Crystal & Symmetry & Case & Functional & Average Be–P bond length (4 bonds of the defect Be, 64-site supercell, single k-point) [Å] \\
\hline
zinc-blende GaP & F-43m & Be on Ga's site, charge -1, Td symmetry & PBEsol at r2SCAN's lattice & 2.206 \\